Calculated properties

| crystal | system | theory | remark | IR band intensity per simulation cell (electric field along the surface normal) [km/mol] |
|---|---|---|---|---|
| α-cristobalite SiO2(101) with 4.9 NH2 per nm² | band of the antisymmetric Hf-Cl stretch of Cl bonded to Hf (one mode per cell) at the reacting site after the step N-H* + HfCl4 → N-HfCl3* + HCl, 1.6 nm² cell | r²SCAN+rVV10 | not checked against measurements; one of several forms of this termination; the product may have lower forms; less sure, as it couples to atoms that were held | 20 |
| Si(100)-(2×1)-H phase with all dimers doubly occupied as H–Si–Si–H | band of the bend of SiH bonded to three Si (8 modes per cell) at the reacting site after the step Si-H* + MoCl5 → Si-MoCl4* + HCl, 1.2 nm² cell | rev-vdW-DF2 | not checked against measurements; the product may have lower forms | 1.1 |